crystal & case & functional & remark & TS energy vs. gas-phase reactant [eV] \\
\hline
reaction Ru(EtCp)(dmpd)* → Ru(cyclo[C(CHCH3)CHCHCHCH])(dmpd)* + H* on Ru(0001) precovered with 0.6 (EtCp) per nm² & 1.59 nm² cell, dmpd: 2,4-dimethylpentadienyl & optB88-vdW//rev-vdW-DF2 & the same calculation in rev-vdW-DF2 missed its lab check on clean surfaces' barriers; any barrier to entering the layer is left out & -0.82 \\
the reaction Mo(PhEt)2* → Mo(cyclo[C(CHCH3)CHCHCHCHCH])(PhEt)* + H* on Mo(110) precovered with 0.6 PhEt per nm² & 1.75 nm² cell, PhEt: ethylbenzene & optB88-vdW//rev-vdW-DF2 & the same calculation in rev-vdW-DF2 missed its lab check on clean surfaces' barriers; any barrier to entering the layer is left out & -1.61 \\